DFT results

Compound & Symmetry & Theory & Remark & Result \\
\hline
Sb3GaSe4Te2 & Cm, #8 & HLE17 & - & hole effective mass mh* harmonically averaged over directions 0.410 m_e \\
Al2MgSe4 & Fd-3m, #227 & TASK & - & hole effective mass mh* harmonically averaged over directions 0.680 m_e \\
In3Hg3As2PSe3 & Cm, #8 & HSE06 hybrid DFT & - & hole effective mass mh* harmonically averaged over directions 0.120 m_e; ΔE_mix vs. R3m HgInAsSe and R3m HgInPSe -0.284 meV atom⁻¹ \\
Hg3MgS4 & C2/m, #12 & r2SCAN+rVV10+SOC & - & hole effective mass mh* harmonically averaged over directions 0.441 m_e \\
Al3AsSb2 & P6_3mc, #186 & DFT-LDA & doubtful: the gap is so narrow that the bands may be inverted & hole effective mass mh* harmonically averaged over directions 0.195 m_e \\
Zn2Hg2MgSe5 & I-4m2, #119 & r2SCAN meta-GGA & - & hole effective mass mh* harmonically averaged over directions 0.217 m_e \\
W4Zn3CaO16 & P2, #3 & r2SCAN meta-GGA & doubtful: two programs disagree under PBEsol & hole effective mass mh* harmonically averaged over directions 2.644 m_e \\
Y3In2Sc2N7 & R3m, #160 & r2SCAN meta-GGA & - & hole effective mass mh* harmonically averaged over directions 0.627 m_e \\